DFT results

Crystal & Space group & System & Theory & Result & experiment \\
\hline
BeGaBO$_{4}$ & R$\bar{3}$, No. 148 & - & Boltzmann equation in r²SCAN & share of the lattice thermal conductivity that is tunnelling between modes at 300 K by the Boltzmann equation in r2SCAN 4.58 %; ratio of the best direction's lattice thermal conductivity to the worst's at 300 K by the Boltzmann equation in r2SCAN 1.48; lattice thermal conductivity in its worst direction at 300 K by the Boltzmann equation in r2SCAN 11.35 W/(m K); mean width of the phonons, as a share of their frequency, at 300 K by the Boltzmann equation in r2SCAN 0.87 %; mean lattice thermal conductivity at 300 K by the Boltzmann equation in r2SCAN 13.18 W/(m K) & - \\
AgNbO$_{3}$ (silver niobate) & Pmc2$_{1}$, No. 26 & - & MS2 & calculated band gap 1.87 eV & AgNbO3 (phase not stated): band gap 2.8 eV (approximate) \\
CuAu-I ordered In$_{0.5}$Ga$_{0.5}$As & P$\bar{4}$m2, No. 115 & temperature: 300 & Boltzmann equation in r²SCAN+rVV10 & mean lattice thermal conductivity in r2SCAN with dispersion forces at 300 K 21.0 W/(m K); lattice thermal conductivity in its worst direction at 300 K by the Boltzmann equation in r2SCAN 19.14 W/(m K); ratio of the best direction's lattice thermal conductivity to the worst's at 300 K by the Boltzmann equation in r2SCAN 1.14; mean width of the phonons, as a share of their frequency, at 300 K by the Boltzmann equation in r2SCAN 0.80 %; share of the lattice thermal conductivity that is tunnelling between modes at 300 K by the Boltzmann equation in r2SCAN 0.00 % & In0.5Ga0.5As (alloy, F-43m): thermal conductivity 0.05 W/(cm K) (polycrystal, lattice part, minimum of the alloy series) \\
iridium aluminum silicide (IrAlSi) & Aea2, No. 41 & - & an optimally tuned hybrid (PBE-based, with a spin-orbit correction) & calculated excess of the least direct gap over the band gap, by the optimally tuned hybrid 0.09 eV & - \\
K5Ni2O4F & P4/nmm & - & r²SCAN+U & largest atomic moment 1.36 μB; magnetisation 0.00 T; lead of parallel spins over the best other order -6 meV per magnetic atom & - \\
gadolinium gallium oxide (Gd$_{3}$GaO$_{6}$) & Cmc2$_{1}$, No. 36 & - & DFT (r2SCAN) & energy of formation -3.35 eV per atom & - \\
Mg$_{4}$Cu$_{15}$Ag$_{5}$CdZn$_{15}$ & R$\bar{3}$m, No. 166 & - & DFT (r2SCAN) & ratio of the second-greatest to the greatest of the three principal plasma energies 1; share of sunlight that a flat surface absorbs 19 %; transmittance of daylight through a film 10 nm thick 51 %; plasmonic quality −ε1/ε2 at 633 nm 6.10; reflectance at 633 nm 92 %; contrast of the reflectance between polarisations at 633 nm 1 points & - \\
ZnPCl & P6$_{3}$/mmc, No. 194 & - & r²SCANh & energy of formation -0.75 eV per atom & - \\
Ni-Ga-Al compound Ni$_{2}$GaAl$_{2}$ & P3m1, No. 156 & spin-orbit: if heavy & DFT (r2SCAN) & resistivity at 300 K of a square wire 8 nm wide in r2SCAN, with any correction for spin-orbit coupling 19.2 μΩ cm & - \\
Hg$_{2}$ZnTe$_{2}$Se & Imm2, No. 44 & - & DFT (r2SCAN) & net moment 0.00 μB per atom & - \\
Ga$_{3}$PTe$_{3}$ & Cc, No. 9 & - & DFT (r2SCAN) & bulk modulus 41 GPa & - \\
Sc$_{3}$ZrC$_{3}$O & Pm$\bar{3}$m, No. 221 & - & DFT (r2SCAN) & volume 12.4 Å³ per atom & - \\